Compound; Space group; Case; Functional; Result; measured
InTe (indium telluride); P-6m2, hexagonal; -; PBE+D3(BJ); "unit-cell parameter a 4.310 angstrom; unit-cell parameter c 17.30 angstrom; volumetric mass density 5.787 g/cm^3; mean nearest-neighbour (NN) spacing 2.815 angstrom; shortest bond length from Te to its first coordination sphere 2.851 angstrom; longest Te bond length in the first coordination shell 2.853 angstrom"; InTe (tetragonal, I4/mcm): density = 6.29 g/cm³
Ag4In2SnSb (silver indium tin antimonide); Pmm2, orthorhombic; at 1.5 GPa; PBE; "unit-cell parameter a 4.523 angstrom; cell parameter along the b axis 6.069 angstrom; unit-cell parameter c 6.453 angstrom; volumetric mass density 8.453 g/cm^3; mean nearest-neighbour (NN) spacing 2.913 angstrom; shortest bond length from Sn to its first coordination sphere 2.931 angstrom"; -